Be<sub>4</sub>O<sub>7</sub>Te (F-43m) was studied in DFT (r2SCAN), where its largest ω<sub>LO</sub> among the polar modes equals 1022 cm^-1. MgMnHfS4 (Imma) was studied in r2SCAN and PBEsol+U, where its largest ω<sub>LO</sub> among the polar modes equals 387 cm^-1.